Simulation summary

With r2SCAN+rVV10, we obtain for NiBeCl in No. 129 (remark: the magnetic order is undecided) a highest magnetic moment on any atom of 0.27 μB, a spontaneous magnetization of 0.05 T, a magnitude of the spin polarisation P at the Fermi energy of 44 % and a magnetic energy difference ΔE = E_other − EFM (lowest-energy other order) of 0.0 meV per magnetic atom.

Calculations on NaPO₃ (sodium metaphosphate) in No. 2 with r2SCAN0 yield a formation energy of -2.46 eV atom⁻¹. In the lab, Na4P4O12 (phase not stated) shows a formation enthalpy of -1169.4 kcal/mol, or -2.5355 eV/atom (298 K, solution calorimetry).

Calculations on C₁₀H₁₀O₄S₂ in No. 2 with r2SCAN+D4 yield a density of 1.56 g/cm3 and an energy above the lowest-energy combination of other phases of 161 meV/atom.

With r2SCAN meta-GGA, we obtain for Ta₂Ti₅Be₃N₉ in No. 160 a formation energy of -1.59 eV atom⁻¹.

With r2SCAN meta-GGA, we obtain for LuAsSe in No. 129 a calculated energy gap of 0.00 eV.

With r2SCAN+rVV10, we obtain for PtTe₂Br₆ in No. 2 a volume of 31.7 Å³ per atom.

Calculations on In₃KBr₄ in No. 160 with r2SCAN+rVV10 yield an energy above the lowest-energy combination of other phases of 31 meV/atom.

With r2SCAN meta-GGA, we obtain for Fe₄PuP₁₂ in No. 204 a highest magnetic moment on any atom of 4.62 μB, a spontaneous magnetization of 0.20 T and a magnitude of the spin polarisation P at the Fermi energy of 82 %.

With r2SCAN meta-GGA, we obtain for ZrCrH8 in I-4 a calculated energy gap of 0.79 eV.

Calculations on Ir₂CrScB₂ in No. 65 with r2SCAN meta-GGA yield a volume of 12.5 Å³ per atom.

Calculations on SnF₄ (tin(IV) fluoride) in No. 127 with r2SCAN+rVV10 yield a density of 3.10 g/cm3 and a cohesion energy of 3.98 eV atom⁻¹. When SnF4 (I4/mmm) is measured, the cohesive energy is 3.69 eV per atom (heats of formation). When SnF4 (tetragonal, I4/mmm) is measured, the density is 4.78 g/cm³.

With HSEsol, we obtain for K2NaBiCl6 in Fm-3m a calculated smallest direct band-gap energy Eg,dir of 4.82 eV, a density of 2.85 g/cm3 and an energy above the lowest-energy combination of other phases of 65 meV/atom.

With r2SCAN meta-GGA, we obtain for InPb₂CsO₆ in No. 12 a calculated smallest direct band-gap energy Eg,dir of 2.08 eV.

With r2SCAN+rVV10, we obtain for KSnAs in Pnma a net magnetic moment μ of 0.00 Bohr magnetons per atom.

With r2SCAN+U, we obtain for Na4Fe3O8 in R-3m (remark: the magnetic order is undecided) a net magnetic moment μ of 0.80 Bohr magnetons per atom.

With r2SCAN+rVV10, we obtain for ScSrCsBr₆ in No. 82 a formation energy of -2.08 eV atom⁻¹.